tungsten molybdenum telluride WMoTe$_4$ in Cm, two-dimensional crystal, 1L
functional: rev-vdW-DF2
electron affinity χ: 3.62 eV

magnesium tin oxide MgSn$_5$O$_6$ in Pmm2, two-dimensional crystal, 2-layer
functional: HSE06@PBE
remark: doubtful
electron affinity χ: 3.47 eV

chalcopyrite ZnGeP$_2$, (110) slab, 7.7 Å thick film
functional: PBEsol
electron affinity χ: 4.71 eV
measured: ZnGeP2 (I-42d): electron affinity = 3.58 eV

lead tin selenide PbSn$_4$Se$_5$ in I4/mmm, (110) slab, 6.0 Å thick film
functional: PBEsol
electron affinity χ: 3.44 eV

wolframite-type ScNbO4 in P2/c, (001) surface, 7.6 Å film
functional: HSE06
electron affinity χ: 3.23 eV

mercury zinc oxide HgZnO$_2$ in Cmmm, (110) slab, 6.1 Å thick film
functional: PBE+D4
electron affinity χ: 5.35 eV

BN in Fmm2, sheet, 2 layers
functional: rev-vdW-DF2
electron affinity χ: 1.83 eV
measured: BN (cubic, F-43m): electron affinity = -0.3 eV

rocksalt CsCl, (001) slab, 10.3 Å thick film
functional: HSE06@PBE
electron affinity χ: 0.89 eV

Sb$_2$S$_3$ in R$\bar{3}$m, two-dimensional crystal, 3-layer
functional: r²SCAN+rVV10
electron affinity χ: 5.11 eV

bismuth antimonide BiSb in R3m, (11$\bar{2}$0) slab, 11.1 Å thick film
functional: PBEsol
electron affinity χ: 4.33 eV

Janus SnSSe in P3m1, sheet, 3 layers
functional: PBEsol+D3
remark: doubtful
electron affinity χ: 5.58 eV

matlockite PbFCl, (100) slab, 8.1 Å thick film
functional: HSE06
electron affinity χ: 2.50 eV